First-principles data

formula	space group	experiment	method	result
shandite-type Rh3In2S2	-	-	HSE	mean density of states in a window of roughly ±0.2 eV centred on E_F 0.329 states/eV per atom
Mn8B3C	P422	-	r²SCAN	wavenumber of the lowest-lying optical phonon at the Brillouin zone centre (negative if imaginary) -173.0 cm⁻¹
BaNbNO2	P4mm	BaNbNO2 (Pm-3m): optical gap 1.82 eV (powder, 298 K, absorption onset, UV-Vis reflectance)	HSE	computed VBM–CBM gap 2.68 eV
CaMg2P2	P-3m1	-	PET-MAD-S 1.6 (machine-learned potential)	heat of formation -1.15 eV atom⁻¹